Simulation summary

| crystal | space group | system | theory | remark | result |
|---|---|---|---|---|---|
| Ti5Si3 | P63/mcm | added Ge atom, having taken the site of one Si, which it pushed off | r2SCAN | - | Ge site moment, m(Ge) 0 Bohr magnetons; Ω_rel 14.6 Å³; closest Ge-Ti contact 2.61 angstrom; closest Ge-Si contact 3.01 angstrom |
| regular Al–O bond near the Al₂O₃/Si(001) interface | - | 1.8 Å into the amorphous Al2O3 from interface 1, the upper (001) face of Si against Al2O3, total charge 0, reaction: Al-O + H2O → Al-OH + H-O | HSE06 | one path at one site in one model; an end point may not be fully relaxed; more than one step, with one saddle converged; the path dips below its start; not checked against measurements | forward reaction barrier 0.34 eV |